HSE12s gives CaO (space group Cmcm) (remark: doubtful: it includes the strain energy of another functional's geometry) an E − E_rocksalt of 91.99 meV/atom.